F + As system (two neutral atoms in free space), fluorine projectile, arsenic target at rest, energies in the laboratory system, classical scattering by the repulsive branch of the lowest state identified by scalar-relativistic r2SCAN (remark: not checked against measurements) => −(1/N)(dE/dx)_n at E = 125 eV 103 eV Å², −(1/N)(dE/dx)_n at E = 376 eV 189 eV Å², −(1/N)(dE/dx)_n at E = 1254 eV 297 eV Å², −(1/N)(dE/dx)_n at E = 3761 eV 402 eV Å²
F + Rb system (two neutral atoms in free space), fluorine projectile, rubidium target at rest, energies in the laboratory system, classical scattering by the repulsive branch of the lowest state identified by scalar-relativistic r2SCAN (remark: not checked against measurements) => −(1/N)(dE/dx)_n at E = 122 eV 100 eV Å², −(1/N)(dE/dx)_n at E = 367 eV 181 eV Å², −(1/N)(dE/dx)_n at E = 1222 eV 295 eV Å², −(1/N)(dE/dx)_n at E = 3667 eV 396 eV Å²
F + Ni system (two neutral atoms in free space), nickel projectile, fluorine target at rest, energies in the laboratory system, classical scattering by the repulsive branch of the lowest state identified by scalar-relativistic r2SCAN (remark: not checked against measurements) => −(1/N)(dE/dx)_n at E = 409 eV 339 eV Å², −(1/N)(dE/dx)_n at E = 1227 eV 583 eV Å², −(1/N)(dE/dx)_n at E = 4089 eV 955 eV Å², −(1/N)(dE/dx)_n at E = 12268 eV 1320 eV Å²
Na + Os system (two neutral atoms in free space), osmium projectile, sodium target at rest, energies in the laboratory system, classical scattering by the repulsive branch of the lowest state identified by scalar-relativistic r2SCAN (remark: not checked against measurements) => −(1/N)(dE/dx)_n at E = 927 eV 646 eV Å², −(1/N)(dE/dx)_n at E = 2782 eV 1160 eV Å², −(1/N)(dE/dx)_n at E = 9275 eV 1990 eV Å², −(1/N)(dE/dx)_n at E = 27824 eV 3000 eV Å²
Zn + Bi system (two neutral atoms in free space), zinc projectile, bismuth target at rest, energies in the laboratory system, classical scattering by the repulsive branch of the lowest state identified by scalar-relativistic r2SCAN (remark: not checked against measurements) => −(1/N)(dE/dx)_n at E = 131 eV 229 eV Å², −(1/N)(dE/dx)_n at E = 394 eV 449 eV Å², −(1/N)(dE/dx)_n at E = 1313 eV 850 eV Å², −(1/N)(dE/dx)_n at E = 3939 eV 1410 eV Å²
Sr + Zr system (two neutral atoms in free space), zirconium projectile, strontium target at rest, energies in the laboratory system, classical scattering by the repulsive branch of the lowest state identified by scalar-relativistic r2SCAN (remark: not checked against measurements) => −(1/N)(dE/dx)_n at E = 204 eV 512 eV Å², −(1/N)(dE/dx)_n at E = 612 eV 954 eV Å², −(1/N)(dE/dx)_n at E = 2041 eV 1670 eV Å², −(1/N)(dE/dx)_n at E = 6123 eV 2600 eV Å²
Li + Ar system (two neutral atoms in free space), argon projectile, lithium target at rest, energies in the laboratory system, classical scattering by the repulsive branch of the lowest state identified by scalar-relativistic r2SCAN (remark: not checked against measurements) => −(1/N)(dE/dx)_n at E = 676 eV 287 eV Å², −(1/N)(dE/dx)_n at E = 2027 eV 377 eV Å², −(1/N)(dE/dx)_n at E = 6756 eV 466 eV Å², −(1/N)(dE/dx)_n at E = 20269 eV 445 eV Å²
Mn + Rh system (two neutral atoms in free space), rhodium projectile, manganese target at rest, energies in the laboratory system, classical scattering by the repulsive branch of the lowest state identified by scalar-relativistic r2SCAN (remark: not checked against measurements) => −(1/N)(dE/dx)_n at E = 287 eV 480 eV Å², −(1/N)(dE/dx)_n at E = 862 eV 932 eV Å², −(1/N)(dE/dx)_n at E = 2873 eV 1780 eV Å², −(1/N)(dE/dx)_n at E = 8619 eV 2840 eV Å²